Calculated properties

ωB97M-V/SMD//B3LYP-D4 gives the second intermediate of aqueous Ga-As bond oxidation by H2O2 in the GaAs cluster model Ga(OH)2(H2O)-AsH2 (1 further explicit water, etchant at 1 mol/L, multistep oxidation; at this point: with the bond whole and a new group other than water on the metal) a Ga-As Wiberg bond order (bond to the leaving group) of 0.66, an intrinsic atomic orbital charge on the central Ga of 1.20 e and an intrinsic atomic orbital charge on the leaving As of 0.39 e.